DFT results

At the HISS level, interstitial Rh in monoclinic HfO2 in P21/c (net spin 1 μB at charge +4 and 0 μB at charge +3) (remark: an unsure charge correction; such values missed their lab check) shows a vertical luminescence energy for conduction-band electron capture, initial defect charge +4 of 5.20 eV.